## FeCo$_2$Ni intermetallic (P4/mmm, #123), uniaxial strain ∥ [100]: -2%
PET-OMat-S (machine-learned potential) results
strain energy per atom: 1.539 meV/atom
stress along the uniaxial loading direction (positive for tension): -2.202 GPa

## Ta2NbCo9 (P4/mmm), +0.75% uniaxial strain along [110]
SevenNet-0 (machine-learned potential) results
strain energy per atom: 0.378 meV/atom
stress along the uniaxial loading direction (positive for tension): 1.311 GPa

## Ge$_2$SiC (P3m1, #156), under biaxial strain of +3% in the (0001) plane
PET-MAD-S 1.6 (machine-learned potential) results
strain energy per atom: 18.58 meV/atom
avg. in-plane stress (+ = tension): 5.734 GPa

## strontium tin titanium oxide (Sr$_3$SnTi$_2$O$_9$) (Cmmm, #65), under biaxial strain of +2.4% in the (001) plane
GGA-PBEsol results
strain energy per atom: 14.68 meV/atom
avg. in-plane stress (+ = tension): 7.809 GPa

## RhCo$_4$ intermetallic (R$\bar{3}$m, #166), uniaxial strain ∥ [0001]: +1%
PET-OMat-S (machine-learned potential) results
strain energy per atom: 1.170 meV/atom
stress along the uniaxial loading direction (positive for tension): 3.207 GPa

## silver oxide (AgO) (P4$_2$/mmc, #131), under biaxial strain of +0.8% in the (001) plane
PET-OMAD-S (machine-learned potential) results
strain energy per atom: 0.467 meV/atom
avg. in-plane stress (+ = tension): 0.671 GPa

## ruthenium vanadium oxide (RuVO$_4$) (Cmmm, #65), under biaxial strain of -0.5% in the (001) plane
SevenNet-0 (machine-learned potential) results
remark: doubtful: it relaxed to a cell whose proportions differ from the given one's by over 8%
strain energy per atom: 0.345 meV/atom
avg. in-plane stress (+ = tension): -1.039 GPa

## indium aluminum nitride (InAlN$_2$) (Cm, #8), uniaxial strain ∥ [100]: +3%
LDA results
strain energy per atom: 7.242 meV/atom
stress along the uniaxial loading direction (positive for tension): 6.479 GPa

## delta′-Ti$_2$N, under biaxial strain of +0.75% in the (001) plane
PET-OMat-S (machine-learned potential) results
strain energy per atom: 2.039 meV/atom
avg. in-plane stress (+ = tension): 3.341 GPa

## HfSTe, sheet, +2% biaxial strain in its plane
GGA-PBE results
strain energy per atom: 6.336 meV/atom
mean in-plane stress (σ$_{xx}$ + σ$_{yy}$)/2 (negative in compression): 1.273 N/m

## platinum palladium silicide (Pt$_5$Pd$_3$Si$_8$) (Pm, #6), uniaxial strain ∥ [001]: +2%
PET-OMAD-S (machine-learned potential) results
strain energy per atom: 2.702 meV/atom
stress along the uniaxial loading direction (positive for tension): 2.978 GPa

## Bi$_2$Sb$_4$Se$_2$Te$_7$ (Cm, #8), under biaxial strain of +3% in the (100) plane
PBE+D3(BJ) results
strain energy per atom: 11.71 meV/atom
avg. in-plane stress (+ = tension): 1.817 GPa

## bismuth sulfide (Bi$_2$S$_3$) (R$\bar{3}$m, #166), uniaxial strain ∥ [11$\bar{2}$0]: +2%
CHGNet 0.3.0+D3(BJ) (machine-learned potential) results
strain energy per atom: 0.182 meV/atom
stress along the uniaxial loading direction (positive for tension): 0.123 GPa

## cubic perovskite CsCdCl$_3$, +3% equibiaxial strain in (001), other strain components zero
PBE+D3 results
strain energy per atom: 12.74 meV/atom
avg. in-plane stress (+ = tension): 2.100 GPa

## Cd2SSe (P-4m2), +3% biaxial strain in the (110) plane
GGA-PBE results
strain energy per atom: 6.181 meV/atom
avg. in-plane stress (+ = tension): 1.236 GPa

## Al$_2$PAs (P3m1, #156), +3% equibiaxial strain in (0001), other strain components zero
GGA-PBE results
strain energy per atom: 21.45 meV/atom
avg. in-plane stress (+ = tension): 4.896 GPa